- pair of neutral La and Pb atoms in vacuum, lowest-energy state found, zero impact parameter, as a function of c.m. collision energy: scalar-relativistic CCSD(T) (remark: not checked against measurements) minimum interatomic separation R_min in a collision at 300 eV 1.059 Å, minimum interatomic separation R_min in a collision at 3000 eV 0.583 Å